DFT results

[r2SCAN ΔSCF on r2SCAN+rVV10 geometries] amorphous HfO2 with 6.7 OH per nm², N atom (bonded to 2 C and Si, and to Hf of the surface) of intact adsorbed SiH3(NMe2), coverage 0.84 per nm² (remark: its lab check passed, but had no case like this; one small patch, and a learned potential made the glass): core-level N 1s binding energy (from the vacuum level of the adsorbate-free surface, calibrated to one measured line) = 403.88 eV
[PBEsol ΔSCF on r2SCAN+rVV10 geometries] beta-Si₃N₄ (0001) (clean surface), surface N atom (bonded to 2 Si, and to Sn of the adsorbate; 0.1 Å below the adsorbate-free surface's top heavy atom) beside intact adsorbed Sn(NMe2)4, adsorbed at an areal density of 0.67/nm² (remark: its lab check passed, but had no case like this; the surface is metastable, as it has a lower form): core-level N 1s binding energy (from the vacuum level of the adsorbate-free surface, calibrated to one measured line) = 403.01 eV, core-level N 1s binding-energy shift (relative to the substrate's own line) = 0.20 eV
[HSE06 ΔSCF on r2SCAN+rVV10 geometries] bare AlN(10-10) surface, surface N atom (bonded to 3 Al, and to Al of the adsorbate; level with the adsorbate-free surface's top heavy atom; one of 2 alike) beside reacted AlEt3 (split into C4H10Al (on Al and N) and C2H5 (on Al)), adsorbed at an areal density of 1.08/nm² (remark: its lab check passed, but had no case like this; other products may be lower): core-level N 1s binding energy (from the vacuum level of the adsorbate-free surface, calibrated to one measured line) = 401.06 eV, core-level N 1s binding-energy shift (relative to the substrate's own line) = -0.06 eV
[PBEsol ΔSCF on r2SCAN+rVV10 geometries] amorphous InGaZnO₄ surface at a coverage of 6.9 OH per nm², N atom (in C4H12HfN2; bonded to 2 C and Hf) of the adsorbed product of the step O-H* + O-Hf(NMe2)3* → (O)2Hf(NMe2)2* + HNMe2 (earlier: Hf(NMe2)4 binds at O-H and loses NMe2 as HNMe2), adsorbed at an areal density of 0.86/nm² (remark: its lab check passed, but had no case like this; one small patch, and a learned potential made the glass; the surface is metastable, as it has a lower form; the product may have lower forms): core-level N 1s binding energy (from the vacuum level of the adsorbate-free surface, calibrated to one measured line) = 402.41 eV